r2SCAN on HSE06 geometries run on zinc-blende GaP in F-43m, Cu on Ga's site, charge 0, spin 1, about C3v symmetry, nucleus: Ga with 4 P at 2.34 to 2.37 Å, 3.8 Å from the atom with the most spin, mean of 3 alike (remark: sensitive to the k-mesh) finished: net unpaired spin inside the atomic Voronoi polyhedron = 0.011 electrons
HSE06 run on baddeleyite-type hafnium oxide, nearest-neighbor Si_Hf–S_O pair, charge -1, spin 1/2, on the O site with 4 Hf at a mean 2.20 Å, about C1 symmetry, nucleus: Hf with 6 O at 2.03 to 2.21 Å and 1 S at 2.50 Å, 4.33 Å from the atom with the most spin (remark: this charge is never the stable one) finished: net unpaired spin inside the atomic Voronoi polyhedron = 0.056 electrons, Ns↑ − Ns↓ in the atom's PAW sphere = 0.001 electrons, p-orbital spin population in the atom's PAW sphere = 0.003 electrons, d-projected spin magnetization within the atom's PAW sphere = 0.036 electrons
PBEsol on HSE06 geometries run on diamond cubic silicon, nearest-neighbor Cr_i–Zn_Si pair, charge -1, spin 5/2, about C3v symmetry, nucleus: Si with 4 Si at 2.36 Å, 4.53 Å from the atom with the most spin, mean of 3 alike finished: net unpaired spin inside the atomic Voronoi polyhedron = 0.011 electrons
HSE06 run on diamond-cubic germanium in Fd-3m, Co_i, at the measured lattice, charge +1, spin 1, about Td symmetry, nucleus: Ge with 4 Ge at 2.45 to 2.49 Å and 1 Co at 2.85 Å, 2.85 Å from the atom with the most spin, mean of 6 alike finished: net unpaired spin inside the atomic Voronoi polyhedron = -0.010 electrons, Ns↑ − Ns↓ in the atom's PAW sphere = 0.002 electrons, p-orbital spin population in the atom's PAW sphere = -0.008 electrons, d-projected spin magnetization within the atom's PAW sphere = 0.002 electrons
r2SCAN on HSE06 geometries run on baddeleyite (zirconia), S_O, charge -1, spin 1/2, on the O site with 3 Zr at a mean 2.09 Å, about C1 symmetry, nucleus: Zr with 7 O at 2.07 to 2.28 Å, 3.17 Å from the atom with the most spin finished: net unpaired spin inside the atomic Voronoi polyhedron = 0.164 electrons
r2SCAN on HSE06 geometries run on ordered Hf0.5Zr0.5O2 in Pc, nearest-neighbor H_i–Al_Hf pair, polar orthorhombic phase, Hf and Zr in alternate (001) planes, charge -1, spin 1/2, about C1 symmetry, nucleus: Zr with 7 O at 2.06 to 2.48 Å, with the most spin (remark: this charge is never the stable one) finished: net unpaired spin inside the atomic Voronoi polyhedron = 0.442 electrons
r2SCAN on HSE06 geometries run on 4H-silicon carbide, nearest-neighbor Mg_Si–Mg_Si pair, 4H polytype, charge +1, spin 5/2, on the hexagonal site of Si and the quasi-cubic site of Si, about Cs symmetry, nucleus: C with 3 Si at 1.84 to 1.85 Å and 1 Mg at 2.11 Å, 3.26 Å from the atom with the most spin finished: net unpaired spin inside the atomic Voronoi polyhedron = 0.289 electrons
HSE06 run on rutile tin dioxide, Mo_Sn, charge 0, spin 1, about C2h symmetry, nucleus: Sn with 6 O at 2.06 to 2.07 Å, 3.72 Å from the atom with the most spin, mean of 2 alike finished: net unpaired spin inside the atomic Voronoi polyhedron = 0.004 electrons, Ns↑ − Ns↓ in the atom's PAW sphere = 0.004 electrons, p-orbital spin population in the atom's PAW sphere = 0.002 electrons, d-projected spin magnetization within the atom's PAW sphere = 0.001 electrons